Calculated properties

With r2SCAN+D3(BJ), we obtain for TiPt3S3Te3Se2 [Cm] an average distance between Se and its 3 nearest neighbours of 2.588 Å and an average distance between Te and its 3 nearest neighbours of 2.691 Å.